Computed values

formula & case & theory & breaking C-H bond distance at the TS [Å] & transition-state imaginary-mode wavenumber with immobile slab atoms, sign dropped [1/cm] & net Bader charge of the adsorbate at the transition state [e] & zero-point energy contribution to the forward activation barrier [eV] \\
\hline
CH$_3$CH(CH$_3$)OH* → CH$_3$CH(CH$_2$)OH* + H* step on rhodium(111) carrying 2.5 preadsorbed N,N'-dimethylacetamidinate (Me-amd) ligands per nm² & 1.57 nm² cell, Me-amd: N,N'-dimethylacetamidinate & rev-vdW-DF2 & 1.56 & 783 & -0.14 & -0.18 \\